First-principles data

- SiP, nanosheet: DFT-HSE06 conduction band minimum below the vacuum level 3.6 eV
- CdZnCl₄ (space group #12), nanosheet, 1L: HSE06@PBE conduction band minimum below the vacuum level 3.4 eV